We ran DFT (PBEsol) on CrMnO4 in Cmmm (at 5 GPa) and found that its longest distance from O to its first shell of neighbours is 1.872 Å and its change in volume is -1.900 %.
We ran DFT (PBE) on Sc2TiSiO7 in Cm (-2.4% biaxial strain in the (001) plane) and found that its longest distance from O to its first shell of neighbours is 2.092 Å and its strain normal to the (001) plane is 2.518 %.
We ran DFT (PBEsol) on BaMoP2O8 in C2/m (-0.8% biaxial strain in the (001) plane) and found that its longest distance from O to its first shell of neighbours is 1.560 Å and its strain normal to the (001) plane is 0.680 %.
When Ba2LaNbO6 in C2/m, monoclinic (-2% biaxial strain parallel to (001)) is calculated with DFT (PBEsol), the longest distance from O to its first shell of neighbours is 1.996 Å and the strain normal to the (001) plane is 2.107 %.
When BaHfO6SnSr in Pmmm, orthorhombic ([010] axis strained uniaxially by -1.6%) is calculated with r2SCAN meta-GGA, the longest distance from O to its first shell of neighbours is 2.073 Å and the mean transverse strain is 0.412 %.
We ran DFT (PBEsol) on SrRuO3 (SRO) in Pnma, orthorhombic ([001] axis strained uniaxially by -3%) and found that its longest distance from O to its first shell of neighbours is 1.991 Å and its mean transverse strain is 1.184 %.
When alpha-lanthanum metaborate (-1.2% biaxial strain parallel to (001)) is calculated with DFT (PBEsol), the longest distance from O to its first shell of neighbours is 1.488 Å and the strain normal to the (001) plane is 1.207 %.
When Ge2N2O in Cmc21, orthorhombic is calculated with DFT (PBEsol), the longest distance from O to its first shell of neighbours is 1.782 Å.
When MoO6W in Pm, monoclinic (+1.5% biaxial strain parallel to (001)) is calculated with rVV10, the longest distance from O to its first shell of neighbours is 1.992 Å and the strain normal to the (001) plane is -2.135 %.
When CuO in Cmce (+1.2% biaxial strain in the (001) plane) is calculated with r²SCAN+rVV10, the longest distance from O to its first shell of neighbours is 1.986 Å.
We ran DFT (PBEsol) on O5SiW in Pm, monoclinic (+1% biaxial strain parallel to (001)) and found that its longest distance from O to its first shell of neighbours is 1.880 Å and its strain normal to the (001) plane is -0.347 %.
We ran DFT (PBE) on Fe2GaO4 in Imma (+2.4% biaxial strain in the (001) plane) and found that its longest distance from O to its first shell of neighbours is 2.104 Å and its strain normal to the (001) plane is -2.841 %.
We ran DFT (PBEsol) on GdFeO3-type lanthanum titanium trioxide (+1.5% biaxial strain parallel to (001)) and found that its longest distance from O to its first shell of neighbours is 2.016 Å and its strain normal to the (001) plane is -1.542 %.
We ran DFT (PBE) on InSc3O6 in Cm (+2.4% biaxial strain in the (010) plane) and found that its longest distance from O to its first shell of neighbours is 2.447 Å and its strain normal to the (010) plane is -1.320 %.
When O5TaV in Pm, monoclinic (at 3 GPa) is calculated with DFT (PBEsol), the longest distance from O to its first shell of neighbours is 2.099 Å and the change in volume is -3.201 %.
When RuW2NbO8 in Cmmm is calculated with DFT (PBEsol), the longest distance from O to its first shell of neighbours is 2.074 Å.
We ran r2SCAN meta-GGA on O3PdSr2 in Immm, orthorhombic ([001] axis strained uniaxially by +1%) and found that its longest distance from O to its first shell of neighbours is 2.064 Å and its mean transverse strain is -0.233 %.
We ran r2SCAN meta-GGA on MgO2Zn in Pmmn, orthorhombic ([001] axis strained uniaxially by +1.2%) and found that its longest distance from O to its first shell of neighbours is 2.162 Å and its mean transverse strain is -0.303 %.
When NbO4V in Cmmm, orthorhombic (+2.25% biaxial strain parallel to (001)) is calculated with DFT (PBEsol) (remark: not the ground state), the longest distance from O to its first shell of neighbours is 2.030 Å and the strain normal to the (001) plane is -2.451 %.
We ran DFT (PBEsol) on Pb4HfZrSn2O12 in Amm2 and found that its longest distance from O to its first shell of neighbours is 2.206 Å.
We ran DFT (PBE) on PbPdO2 (lead palladium oxide) in Imma, orthorhombic and found that its longest distance from O to its first shell of neighbours is 2.061 Å.
We ran DFT (PBEsol) on HfO8Zr3 in Pmm2, orthorhombic ([001] axis strained uniaxially by +2.4%) and found that its longest distance from O to its first shell of neighbours is 2.656 Å and its mean transverse strain is -0.245 %.
When IrNb2O8Ru in Cmmm, orthorhombic ([010] axis strained uniaxially by -1.5%) is calculated with DFT (PBE), the longest distance from O to its first shell of neighbours is 2.038 Å and the mean transverse strain is 0.250 %.
When BaHfO6SrZr in Pmmm, orthorhombic ([001] axis strained uniaxially by -0.5%) is calculated with DFT (PBEsol), the longest distance from O to its first shell of neighbours is 2.075 Å and the mean transverse strain is 0.135 %.
We ran DFT (PBE) on SiO2 in C2 (+2% biaxial strain in the (001) plane) and found that its longest distance from O to its first shell of neighbours is 1.657 Å and its strain normal to the (001) plane is -1.546 %.
When CaCdO8S2 in Amm2, orthorhombic ([100] axis strained uniaxially by +2.4%) is calculated with DFT (PBEsol), the longest distance from O to its first shell of neighbours is 1.496 Å and the mean transverse strain is -0.460 %.
When BaO6PbZr2 in Pmm2, orthorhombic (-3% biaxial strain parallel to (001)) is calculated with DFT-LDA, the longest distance from O to its first shell of neighbours is 2.328 Å and the strain normal to the (001) plane is 3.381 %.
When NbO2 in C2/m (-4.5% uniaxial strain along [001]) is calculated with DFT (PBE), the longest distance from O to its first shell of neighbours is 2.150 Å and the mean transverse strain is 1.311 %.
When O4TiW in Pmn21, orthorhombic (at 8 GPa) is calculated with r2SCAN meta-GGA, the longest distance from O to its first shell of neighbours is 2.058 Å and the change in volume is -2.934 %.
When K2Mn2O3 in P21/c, monoclinic (-2.25% biaxial strain parallel to (100)) is calculated with DFT (PBE), the longest distance from O to its first shell of neighbours is 2.140 Å and the strain normal to the (100) plane is 2.396 %.
We ran DFT (PBEsol) on monoclinic zirconia in P21/c, monoclinic (+1% biaxial strain parallel to (001)) and found that its longest distance from O to its first shell of neighbours is 2.269 Å and its strain normal to the (001) plane is -0.926 %.
When HfVTi2O8 in Cmmm is calculated with DFT (PBEsol), the longest distance from O to its first shell of neighbours is 2.062 Å.